According to r2SCAN+U, La$_2$CoTiO$_6$ (P2$_1$/c) (at 300 K) has a lattice thermal conductivity within one 100 nm grain (a) of 2.7 W/(m K), a lattice thermal conductivity within one 100 nm grain (b) of 2.4 W/(m K) and a lattice thermal conductivity within one 100 nm grain (c) of 2.8 W/(m K).

According to r2SCAN meta-GGA, potassium dichromate(VI) (C2/c) has a static dielectric constant of 6.4.